Calculated properties

Task: estimate the r2SCAN+rVV10 result for Cs5AsS4Cl2 [#38].
Answer: minimum As–S interatomic distance 2.17 Å, minimum Cs–S interatomic distance 3.38 Å and minimum Cs–Cl interatomic distance 3.42 Å

Task: estimate the HSE06 result for C9H9N3O2 [#2].
Answer: computed smallest direct band-gap energy E_g,dir 2.33 eV and computed E_g (with SOC) 2.30 eV

Q: What does r²SCAN give for Cs3Sr2CeO6 [C2/m]?
A: The Ce magnetic moment is 0.03 Bohr magnetons.

Task: estimate the r2SCAN+rVV10 result for AgAuSe [#4].
Answer: CIE 1976 lightness 66, a* 1, colour coordinate b* -3 and CIELAB chroma 3

Q: What does r2SCAN+rVV10 give for La4AsNSe2 [#10]?
A: The magnitude of e²qQ/h at the N site is 0.276 MHz and the maximum nitrogen nuclear quadrupole resonance (NQR) frequency is 0.220 MHz.

Task: estimate the r2SCAN+rVV10 shifted to the HSE06 gap result for NaCa2ScCl8 [#10].
Answer: n(589 nm) at 35° from c 1.72, refractive index n at 35° from [100] (λ = 589 nm) 1.74 and n_b(589 nm) 1.75

Task: estimate the r²SCAN result for Nb5Co [#65].
Answer: CIE 1976 lightness 83, a* 0.00, colour coordinate b* 4 and CIELAB chroma 4

Task: estimate the r2SCAN+rVV10 result for KLiThTe3 [P21/m].
Answer: K-site V_zz 0.45 ×10²¹ V/m², quadrupole asymmetry parameter for potassium 0.57, magnitude of e²qQ/h at the K site 0.655 MHz, maximum potassium nuclear quadrupole resonance (NQR) frequency 0.345 MHz, Li-site V_zz 0.035 ×10²¹ V/m² and quadrupole asymmetry parameter for lithium 0.81

Q: What does r²SCAN give for MnPd7As2 [I4/mmm]?
A: The stiffness matrix element C11 is 203 GPa, the stiffness matrix element C12 is 131 GPa, the stiffness matrix element C13 is 133 GPa, the stiffness matrix element C33 is 193 GPa, the stiffness matrix element C44 is 59.1 GPa and the stiffness matrix element C66 is 56.5 GPa.

Task: estimate the r2SCAN+U shifted to the HSE06 gap result for Rb2MnSnO4 [#82].
Answer: real part of the refractive index at 589 nm with the electric field perpendicular to c 1.85 and index of refraction for c-polarized light (589 nm) 1.86

Q: What does r²SCAN give for AcOF [#166]?
A: The electron band mass is 0.40 m_0.

Task: estimate the r²SCAN result for ZrRuGa [#189].
Answer: interband ε_2 at 3 eV 22 and interband ε_2 at 5 eV 9.7

Q: What does r²SCAN give for TiCuSi [P-62m]?
A: The mean net atomic charge of Ti from Bader analysis is 1.33 e, the mean net atomic charge of Cu from Bader analysis is -0.42 e and the mean net atomic charge of Si from Bader analysis is -0.91 e.

Task: estimate the r²SCAN result for NiAuZn4 [#12].
Answer: optical dielectric constant (real part, 633 nm) -4.3 and imaginary dielectric function ε_2(633 nm) 18

Q: What does r2SCAN+U give for CrZrTaO6 [#102]?
A: The bulk modulus B is 225 GPa.

Q: What does r²SCAN give for SrMg11Au [C2/m]?
A: The CIE 1976 lightness is 92, the a* is 0.00, the colour coordinate b* is 0.00 and the CIELAB chroma is 0.00.

Q: What does r²SCAN give for ScZr5Ru4 [#123]?
A: The spectral position of the reflectivity minimum is 440 nm and the minimum reflectance of the dip is 48 %.

Q: What does r²SCAN give for RbTl(H2PO4)2 [#4]?
A: The V/N is 13.1 Å^3/atom.

Q: What does r²SCAN give for CrCmO4Cl [#12]?
A: The Cr-site V_zz is 3.24 ×10²¹ V/m², the quadrupole asymmetry parameter for chromium is 0.41, the magnitude of e²qQ/h at the Cr site is 11.8 MHz, the maximum chromium nuclear quadrupole resonance (NQR) frequency is 6.04 MHz, the Cl-site V_zz is 4.14 ×10²¹ V/m² and the quadrupole asymmetry parameter for chlorine is 0.37.

Task: estimate the r2SCAN+U result for Cu3(PO4)2 [#14].
Answer: P-site V_zz -2.18 ×10²¹ V/m² and quadrupole asymmetry parameter for phosphorus 0.95

Q: What does r2SCAN+rVV10 give for Ba2Ni2Ge [#166]?
A: The mean net atomic charge of Ba from Bader analysis is 0.76 e, the mean net atomic charge of Ni from Bader analysis is -0.46 e and the mean net atomic charge of Ge from Bader analysis is -0.45 e.

Q: What does r²SCAN give for Y6GeS4 [#63]?
A: The spectral width of the indefinite-permittivity range is 0.00 eV and the average interband ε₂ between 800 and 2500 nm is 31.

Task: estimate the r²SCAN result for BaPdSn6 [#123].
Answer: interband ε_2 at 0.5 eV 64, interband ε_2 at 0.75 eV 49, interband ε_2 at 1 eV 31, interband ε_2 at 1.25 eV 33, interband ε_2 at 1.5 eV 34 and interband ε_2 at 2 eV 28

Task: estimate the r²SCAN result for Ba3Mg4Si4 [#71].
Answer: shear modulus 34.4 GPa, Young modulus 82.6 GPa, Poisson ratio (ν) 0.20, density ρ 3.61 g cm⁻³, bulk modulus B 45.7 GPa and universal anisotropy factor A_U 0.12

Q: What does r2SCAN+rVV10 give for NaCa2BiCl8 [#10]?
A: The Na-site V_zz is -0.46 ×10²¹ V/m², the quadrupole asymmetry parameter for sodium is 0.72, the magnitude of e²qQ/h at the Na site is 1.14 MHz, the maximum sodium nuclear quadrupole resonance (NQR) frequency is 0.620 MHz, the Ca-site V_zz is -0.84 ×10²¹ V/m² and the quadrupole asymmetry parameter for calcium is 0.24.

Task: estimate the r²SCAN result for La2Pd3AuSi4 [#115].
Answer: unscreened Drude plasma frequency ħω_p 4.78 eV, smallest principal value of unscreened ħω_p 3.65 eV, lowest plasmon energy 14.77 eV, LSPR quality factor −ε′/ε″ (λ = 633 nm) 0.05, total solar absorptance of an opaque surface 43 % and T_lum (film thickness 10 nm) 33 %

Task: estimate the r²SCAN result for PdAuGa4 [#123].
Answer: optical dielectric constant (real part, 633 nm) -10 and imaginary dielectric function ε_2(633 nm) 13

Task: estimate the r2SCAN+rVV10 result for C2H2KN5O2 [#14].
Answer: bulk modulus B 20 GPa

Q: What does r²SCAN give for Y2RhGa3 [#194]?
A: The J_s is 0.039 T and the spin polarisation P(E_F) is 28 %.

Task: estimate the r²SCAN result for Ba3In2MoO9 [#71].
Answer: ΔE_hull 0.0 meV per atom, energy of cohesion 5.34 eV/atom and density ρ 6.76 g cm⁻³

Task: estimate the r²SCAN result for LuCuSeS [#156].
Answer: mean net atomic charge of Lu from Bader analysis 1.94 e, mean net atomic charge of Cu from Bader analysis 0.45 e, mean net atomic charge of Se from Bader analysis -1.13 e and mean net atomic charge of S from Bader analysis -1.26 e

Task: estimate the r2SCAN+rVV10 result for K4PaPu3S8 [#166].
Answer: mean net atomic charge of K from Bader analysis 0.80 e, mean net atomic charge of Pa from Bader analysis 2.20 e, mean net atomic charge of Pu from Bader analysis 1.73 e and mean net atomic charge of S from Bader analysis -1.32 e